Q: What does r2SCAN+rVV10 give for C4H9N (space group P21/c) (+4.5% shear strain between [100] and [010])?
A: The energy difference ΔE with respect to the unstrained lattice is 0.332 meV/atom and the shearing stress is 0.300 GPa.

Q: What does LDA give for Fe6InSb (space group P4/mmm, No. 123) (+2.4% biaxial strain in the (001) plane)?
A: The energy difference ΔE with respect to the unstrained lattice is 5.628 meV/atom and the average of the two in-plane principal stresses (tension taken as positive) is 2.581 GPa.

Q: What does PET-MAD-S 1.6 (machine-learned potential) give for ordered CdTe0.75Se0.25 (space group P-43m, No. 215) (-0.8% biaxial strain in the (001) plane)?
A: The energy difference ΔE with respect to the unstrained lattice is 0.518 meV/atom and the average of the two in-plane principal stresses (tension taken as positive) is -0.303 GPa.

Task: estimate the r²SCAN result for In3BP4 (space group Imm2, No. 44) (+2.4% biaxial strain in the (001) plane, other dimensions held).
Answer: energy difference ΔE with respect to the unstrained lattice 9.862 meV/atom and average of the two in-plane principal stresses (tension taken as positive) 2.868 GPa

Task: estimate the PET-MAD-S 1.6 (machine-learned potential) result for UCoGa5 (space group P4/mmm, No. 123) (+0.5% biaxial strain in the (001) plane).
Answer: energy difference ΔE with respect to the unstrained lattice 0.504 meV/atom and average of the two in-plane principal stresses (tension taken as positive) 0.960 GPa

Task: estimate the SevenNet-0 (machine-learned potential) result for TiAlO3 (space group Pnma, No. 62) (-1.5% uniaxial strain along [010]).
Answer: energy difference ΔE with respect to the unstrained lattice 1.002 meV/atom and uniaxial normal stress (compression negative) -2.304 GPa

Q: What does MACE-MPA-0 (machine-learned potential) give for Co3NiAl2 (space group Cm, No. 8) (+0.8% biaxial strain in the (100) plane)?
A: The energy difference ΔE with respect to the unstrained lattice is 0.175 meV/atom and the average of the two in-plane principal stresses (tension taken as positive) is 0.260 GPa.

Q: What does SevenNet-0 (machine-learned potential) give for Ti2AlC MAX phase (space group P63/mmc) (-3% uniaxial strain along [1-100])?
A: The energy difference ΔE with respect to the unstrained lattice is 6.896 meV/atom and the uniaxial normal stress (compression negative) is -5.160 GPa.

Task: estimate the MACE-MPA-0 (machine-learned potential) result for MnB4 (space group Pnnm) (+1.5% uniaxial strain along [001]).
Answer: energy difference ΔE with respect to the unstrained lattice 1.453 meV/atom and uniaxial normal stress (compression negative) 4.216 GPa

Q: What does LC-ωPBE give for Si (space group Ia-3) (-1.5% uniaxial strain along [110])?
A: The energy difference ΔE with respect to the unstrained lattice is 2.576 meV/atom and the uniaxial normal stress (compression negative) is -3.206 GPa.

Task: estimate the r2SCAN+D3(BJ) result for Pt3SSe5 (space group P31m) (+0.5% uniaxial strain along [11-20]).
Answer: energy difference ΔE with respect to the unstrained lattice 0.220 meV/atom and uniaxial normal stress (compression negative) 0.669 GPa

Task: estimate the MACE-MPA-0 (machine-learned potential) result for Nb6MoPd (space group I4/mmm, No. 139) (-1% biaxial strain in the (110) plane).
Answer: energy difference ΔE with respect to the unstrained lattice 3.157 meV/atom and average of the two in-plane principal stresses (tension taken as positive) -2.931 GPa

Task: estimate the PBEsol result for ordered Cd0.6Hg0.4S (space group Imm2, No. 44) (+1.5% biaxial strain in the (001) plane).
Answer: energy difference ΔE with respect to the unstrained lattice 1.447 meV/atom and average of the two in-plane principal stresses (tension taken as positive) 0.660 GPa

Task: estimate the PBEsol result for Ba2LaTaO6 (space group R-3) (-0.75% uniaxial strain along [1-100]).
Answer: energy difference ΔE with respect to the unstrained lattice -0.833 meV/atom and uniaxial normal stress (compression negative) 0.375 GPa

Task: estimate the PET-OMat-S (machine-learned potential) result for PtPd3Ni2Si3 (space group Amm2, No. 38) (-0.75% biaxial strain in the (001) plane).
Answer: energy difference ΔE with respect to the unstrained lattice 0.924 meV/atom and average of the two in-plane principal stresses (tension taken as positive) -1.509 GPa

Task: estimate the PET-OMat-S (machine-learned potential) result for Na3PuO4 (space group Fmmm) (+3.6% biaxial strain in the (001) plane, other dimensions held).
Answer: energy difference ΔE with respect to the unstrained lattice 14.65 meV/atom and average of the two in-plane principal stresses (tension taken as positive) 4.487 GPa

Task: estimate the SevenNet-l3i5 (machine-learned potential) result for A15 Cr3Rh (+1% biaxial strain in the (001) plane).
Answer: energy difference ΔE with respect to the unstrained lattice 3.172 meV/atom and average of the two in-plane principal stresses (tension taken as positive) 3.891 GPa

Task: estimate the r2SCAN+D3(BJ)-ATM result for C4H10N2O4 (space group Pccn, No. 56) (-2% biaxial strain in the (010) plane).
Answer: energy difference ΔE with respect to the unstrained lattice 0.615 meV/atom and average of the two in-plane principal stresses (tension taken as positive) -0.615 GPa

Task: estimate the optB88-vdW result for L12 TiPd3 (space group Pm-3m) (+1.2% biaxial strain in the (111) plane).
Answer: energy difference ΔE with respect to the unstrained lattice 4.850 meV/atom and average of the two in-plane principal stresses (tension taken as positive) 4.006 GPa

Task: estimate the MACE-MPA-0 (machine-learned potential) result for FePtPdNi (space group Pmm2, No. 25) (-1.2% biaxial strain in the (100) plane).
Answer: energy difference ΔE with respect to the unstrained lattice 3.340 meV/atom and average of the two in-plane principal stresses (tension taken as positive) -3.337 GPa

Task: estimate the r²SCAN result for Hf8NiPd (space group P4/mmm) (+2% uniaxial strain along [110], other dimensions held) (remark: doubtful).
Answer: energy difference ΔE with respect to the unstrained lattice 4.316 meV/atom

Task: estimate the r2SCAN+D3(BJ) result for C8H6S2 (space group P21/c, No. 14) (+0.75% uniaxial strain along [001]).
Answer: energy difference ΔE with respect to the unstrained lattice 0.018 meV/atom and uniaxial normal stress (compression negative) 0.051 GPa

Q: What does PBEsol give for a 2D form of GeBiSbTe4 (+1.2% biaxial strain in its plane)?
A: The energy difference ΔE with respect to the unstrained lattice is 1.899 meV/atom and the average in-plane stress (tensile positive) is 1.265 N/m.

Task: estimate the PBEsol result for Rb3KZn2Pb2 (space group Pm, No. 6) (-1.5% biaxial strain in the (001) plane).
Answer: energy difference ΔE with respect to the unstrained lattice 0.738 meV/atom and average of the two in-plane principal stresses (tension taken as positive) -0.180 GPa